r2SCAN predicts that tetragonal Ga₂N in I4̄2d has a net magnetic moment of 0.0 μB/atom.
r2SCAN gives orthorhombic ZnGa₂TiO₆ in I2₁2₁2₁ a net magnetic moment of 0.0 μB/atom.
r2SCAN predicts that hexagonal Hf₃SbAs₂ in P6₃/mmc has a net magnetic moment of 0.0 μB/atom.
r2SCAN+rVV10 predicts that triclinic Ge₂WO₇ in P1̄ has a net magnetic moment of 0.0 μB/atom.
r2SCAN+rVV10 predicts that orthorhombic ZnIn₂P₂Te in Pmn2₁ has a net magnetic moment of 0.0 μB/atom.
r2SCAN predicts that monoclinic La₃Sc₂AlO₉ in P2₁/c has a net magnetic moment of 0.0 μB/atom.
r2SCAN predicts that orthorhombic ReCoB in Pnma has a net magnetic moment of 0.0 μB/atom.
r2SCAN+rVV10 predicts that monoclinic Ge₂MoO₇ in P2₁ has a net magnetic moment of 0.0 μB/atom.